Calculated properties

- Au2RbCs3As2 [No. 6]: vdW-DF-cx effective mass of electrons 0.43 m0